zinc-blende InP (space group F-43m), interstitial Na, charge +1, no free-carrier scattering, 1e20 defects/cm³ / HSE06 (partly with r2SCAN force constants) + T-matrix and Boltzmann transport (remark: the same calculation in r2SCAN missed its lab check on dopants that give free carriers; the defect's scattering is probably a little low) / mean phonon-defect scattering rate from the force-constant change alone (0.5 THz): 0.014 ns⁻¹ / mean phonon-defect scattering rate from the force-constant change alone (1 THz): 0.42 ns⁻¹ / mean phonon-defect scattering rate from the force-constant change alone (1.5 THz): 4.8 ns⁻¹ / mean phonon-defect scattering rate from the force-constant change alone (2 THz): 39 ns⁻¹ / mean phonon-defect scattering rate from the force-constant change alone (3 THz): 100 ns⁻¹
gaseous GeMe2Cl, name: chlorodimethylgermanium / binary-encounter-Bethe (BEB) theory on G0W0 levels//ωB97X-D3(BJ) (remark: not checked against measurements) / total electron-impact ionization cross section at 10 eV: 0.243 Å² / total electron-impact ionization cross section at 12 eV: 0.719 Å² / total electron-impact ionization cross section at 15 eV: 2.37 Å² / total electron-impact ionization cross section at 20 eV: 5.76 Å² / total electron-impact ionization cross section at 30 eV: 10.2 Å² / total electron-impact ionization cross section at 50 eV: 13.4 Å²
cubic dysprosium oxide, substitutional N impurity at the O site / DD-RSH-CAM (remark: an unsure finite-size correction; the carriers may be the host's own; a charge may not be stable; the host's gap may be too wide; this method missed its lab check; 4f levels left out) / transition level above valence band (+5/+4): 0.55 eV / transition level below conduction band (+5/+4): 6.17 eV
reaction TiI4* → TiI3* + I* on Al-terminated γ-TiAl(110) precovered with 8.8 CH3 per nm², 1.37 nm² of surface per periodic cell / rev-vdW-DF2 (remark: this method missed its lab check on clean surfaces' barriers; the layer has a lower arrangement that the search missed; the surface itself rearranges; counts from the reactant's rearranged layer; the search may have missed a lower arrangement of the layer; may include a further rebuilding of the surface; the layer is metastable; it binds differently on the clean surface; DFT didn't follow the whole path; the clean surface's value is doubtful) / energy of the transition state less that on the clean surface, both relative to the gas: 0.62 eV
the aqueous cleavage of the Ga-Sb bond of GaCl2(H2O)-SbH2 (a cluster model of GaSb) by acid hydrolysis with H3O⁺, 3 further explicit waters, etchant at 1 mol/L, hydrolysis / r2SCAN-D4/SMD//B3LYP-D4 (remark: this method missed its lab check; the vibrations don't confirm a saddle; includes the metal's uptake of water; the metal may hold too few waters) / Gibbs energy of the second transition state relative to the separated reactants (Ga-Sb breaks, 25 °C): 48.9 kJ/mol
ordered AlSb₀.₅As₀.₅ (space group P4̄m2, #115), substitutional Ag impurity at the Al site, chemically ordered alloy / r2SCAN+rVV10 / distance from the Ag atom to its nearest neighbour, As (charge -1): 2.56 Å / displacement of the Ag atom from the lattice site (charge -1): 0.13 Å / distance from the Ag atom to its nearest neighbour, As (charge -2): 2.55 Å / displacement of the Ag atom from the lattice site (charge -2): 0.13 Å
wurtzite gallium nitride, pair made of a substitutional P impurity at the N site and a substitutional Be impurity at the Ga site, charge 0, spin 1/2, about Cs symmetry, nucleus: N with 1 Be at 1.74 Å and 3 Ga at 1.94 to 1.97 Å, 3.02 Å from the atom with the most spin / DD-PBE0 on HSE06 geometries (remark: the sign means little, as η is near 1) / quadrupole coupling eQVzz/h of ¹⁴N: -0.84 MHz
α-cristobalite SiO2(101) with 4.9 single silanols per nm², reaction Si-O-H* + Sn(NMe2)4 → Si-O-Sn(NMe2)3* + HNMe2 (next cycle's ligand exchange; following O-H* + SiCl4 → O-SiCl3* + HCl and then O-SiCl3* + H2O → O-SiCl2(OH)* + HCl and then O-SiCl2(OH)* + H2O → O-SiCl(OH)2* + HCl and then O-SiCl(OH)2* + H2O → O-Si(OH)3* + HCl; the grafted Si is bonded to one O of the surface), 1.63 nm² cell / transition-state theory on HSE06-D3(BJ)//r2SCAN+rVV10 with a ωB97M-V cluster correction (remark: r2SCAN+rVV10 missed its lab check on barriers) / log10 of the rate constant of crossing the barrier in s⁻¹ (from the adsorbed state, 100 °C): 7.9 / log10 of the rate constant of crossing the barrier in s⁻¹ (from the adsorbed state, 200 °C): 9.0 / log10 of the rate constant of crossing the barrier in s⁻¹ (from the adsorbed state, 300 °C): 9.6 / log10 of the rate constant of crossing the barrier in s⁻¹ (from the adsorbed state, 400 °C): 10.1
interstitial F in amorphous In-Ga-Zn oxide (In:Ga:Zn = 4:2:3), charge -1, as a fluoride ion, with F bonded to Zn at 2.05 Å, In at 2.19 Å, In at 2.31 Å / r2SCAN (remark: a learned potential made the glass) / highest harmonic wavenumber of the defect's atoms, with the host held: 383 cm-1 / Bader charge of that F: -0.80 e
bare zinc-blende ZnS(110), etch step *SH + *SH → *S + H2S(g) (H2S forming from SH and a neighbouring SH; once the site has reacted with 2 HBr), 1.22 nm² cell / HSE06-D3(BJ)//r2SCAN+rVV10 (remark: not checked against measurements; a better way to the gas may need less) / desorption energy of the gaseous product: 1.06 eV
CoSi2 (space group Fm-3m), cleavage through a sheet of C on Si sites in the (111) plane, fluorite-type structure, 2.05 C per nm² or 1 per 4 primitive cells of the plane, neutral cell, cut between atomic planes 1.53 Å apart, with Si outermost on both sides, with C on the relaxed surface after cleaving / r2SCAN (remark: r2SCAN probably overstates the clean faces' magnetism) / work function (of the face with C): 5.16 eV
bond-breaking step CH₃CH₂I* → CH₃CHI* + H* on chlorine-precovered ruthenium (0001), 5.9 Cl nm⁻², 1.02 nm² of surface per periodic cell / harmonic transition-state theory on RPBE//rev-vdW-DF2 (remark: the barrier may be too high, as the path starts above the reactants' lowest state; any barrier to entering the layer is left out) / log10 of the reaction probability per collision from the gas (300 °C, if the layer doesn't block it): -15.1
non-crystalline In₂O₃, reaction In-O + NH3 → In-NH2 + H-O of one molecule with one In-O bond, at one 2.1 Å bond chosen for a low-lying TS, where the attacked In has 5 O neighbors and the leaving O has 4 In, at 109°, 122° and 123° to the bond / r2SCAN+rVV10 (remark: barely checked against measurements; a learned potential made the glass; other bonds change too; probably about 0.2 eV too low, to judge by coupled cluster on molecules; the search is unsure in glasses with a metal; includes the molecule's move from another atom, where it may react more easily; leaves out any barrier to the bond's final parting) / activation barrier (from the molecule's lowest state beside the bond): 0.18 eV
Σ3 (112)[11̄0] symmetric tilt CSL boundary in CsCl-type RhAl with Al substituted by Co, areal solute density 1/0.87 nm⁻² / RPBE (remark: not checked against measurements) / Rice-Wang change in the work of separation per solute atom (negative if embrittling) (solute at its most stable site on either fracture surface): 0.34 eV
sapphire (alumina), pair made of a substitutional Y impurity at the Al site and a substitutional La impurity at the Al site, charge +2, spin 1, about C1 symmetry, nucleus: O with 4 Al at 1.86 to 1.99 Å, 2.55 Å from the atom with the most spin / PBEsol on HSE06 geometries / isotropic ¹⁷O hyperfine coupling a: -1.60 MHz / axial ¹⁷O hyperfine coupling b (A∥ = a + 2b): -4.22 MHz / quadrupole coupling eQVzz/h of ¹⁷O: 1.68 MHz / net spin on the atom (in its Voronoi cell): 0.051 electrons
Si(001)–SiO₂ interface, Si atom (bonded to 1 H at 1.60 Å and 3 Si at 2.32 to 2.35 Å; bonded to the added H; 6.2 Å into the Si from the interface) at interstitial H (charge +1; 7.0 Å into the Si from the interface) in a stack / HSE06 (remark: one small model of the interface) / intrinsic-atomic-orbital (IAO) charge of Si (ground state): 0.22 e
monoclinic zirconia, pair made of a substitutional Ga impurity at the Zr site and a substitutional F impurity at the O site, charge +1, spin 1/2, on the O site with 3 Zr at a mean 2.09 Å, about C1 symmetry, nucleus: O with 3 Zr at 2.04 to 2.19 Å, 2.8 Å from the atom with the most spin / PBEsol on HSE06 geometries (remark: a lower, rearranged state exists; the sign means little, as η is near 1) / quadrupole coupling eQVzz/h of ¹⁷O: 0.88 MHz
polar orthorhombic (Pca21) HfO₂ with Al on 6.25% of the cation sites and Nb on 6.25% of the cation sites, (001) film, 0% biaxial strain, one Hf₂₈Al₂Nb₂O₆₄ SQS, lowest-barrier unconstrained switching path found, 32 f.u. / HSE06 on r2SCAN+rVV10 geometries (remark: not checked against measurements) / switching barrier: 35.6 meV per formula unit
TiAlN₂ (titanium aluminum nitride) (space group I4₁/amd, #141), S in an interstitial position, lowest-energy site, S referenced to gas-phase S₂ / RPBE on rescaled r2SCAN geometries (remark: not checked against measurements; the small cell strains the interstitial, raising its energy) / solution energy (without zero-point energy): 5.32 eV / solution energy (with zero-point energy from r2SCAN): 5.38 eV
Cu(111) (clean surface), Si atom (bonded to 2 H and 2 N, and to 2 Cu of the surface) of intact adsorbed SiH2(NMe2)2, surface concentration Γ = 1.14 nm⁻² / r2SCAN on r2SCAN+rVV10 geometries / Bader charge of Si (ground state): 2.50 e / Bader charge of Si (with the core hole, counting its charge): 1.64 e / adsorbate's gain of Bader electrons with the core hole (which overstates the charge transfer): 0.96
BN (space group F-43m), vacancy of B next to interstitial H, charge +1, spin 3/2, about C3v symmetry, nucleus: N with 4 B at 1.57 Å, 2.41 Å from the atom with the most spin, mean of 3 alike / r2SCAN on HSE06 geometries (remark: a state with opposed spins is lower; not HSE06's ground state) / quadrupole coupling eQVzz/h of ¹⁴N: 0.39 MHz / net spin on the atom (in its Voronoi cell): 0.062 electrons
reaction Rh(C2H4)2(Cp)* + O* → Rh(cyclo[CCHCHCHCH])(C2H4)2* + OH* on Rh(211) precovered with 7.9 O per nm², 1.78 nm² of surface per periodic cell / harmonic transition-state theory on rev-vdW-DF2 (remark: this method missed its lab check on clean surfaces' barriers; the layer rearranges into a higher form than its reference, and a lower one may exist; an adsorbate's ring lies on the surface, and has nearly left its metal; an adsorbed state may be short-lived; may be too fast, as any rise to the separated fragments isn't counted) / log10 of the forward rate constant in s⁻¹ (200 °C, per site at unit coverages): 0.6 / log10 of the forward rate constant in s⁻¹ (300 °C, per site at unit coverages): 2.8 / log10 of the forward rate constant in s⁻¹ (400 °C, per site at unit coverages): 4.3
α-quartz GeO2 (space group P3121), Ce on Ge's site / HSE06 / distance from the Ce atom to its nearest neighbour, O (charge +2): 1.96 Å / displacement of the Ce atom from the lattice site (charge +2): 1.44 Å / distance from the Ce atom to its nearest neighbour, O (charge +1): 2.00 Å / displacement of the Ce atom from the lattice site (charge +1): 1.12 Å / distance from the Ce atom to its nearest neighbour, O (charge 0): 2.07 Å / displacement of the Ce atom from the lattice site (charge 0): 0.28 Å
A-lanthanum oxide, pair made of a substitutional Sr impurity at the La site and a substitutional Si impurity at the La site, most stable configuration of each charge state / HSE06 (remark: not checked against measurements) / lowest principal value of the elastic dipole (positive if it expands the crystal) (charge -2, Fermi level at the valence band top): 3.4 eV / middle principal value of the elastic dipole (positive if it expands the crystal) (charge -2, Fermi level at the valence band top): 7.0 eV / highest principal value of the elastic dipole (positive if it expands the crystal) (charge -2, Fermi level at the valence band top): 13.1 eV